DFT results

At the HSE06 hybrid DFT level, a K-on-Cs substitution (K_Cs) (9-fold site) in Cs3HSe2O8 phase III (substituted fraction x = 1/6) (remark: doubtful: the result may have an error that comes from the set-up or the analysis) shows a mean distance between the dopant and its 9 nearest neighbours of 3.155 angstrom.